First-principles data

ZrTi2N3 [P4/mmm] was studied in HSE, where its mean density of states in a window of roughly ±0.4 eV centred on EF equals 0.317 states/eV per atom.
Within HSE, CsZnAs [Cmcm] is found to have a frequency of the highest optical mode at Γ in the computed cell of 226.8 1/cm.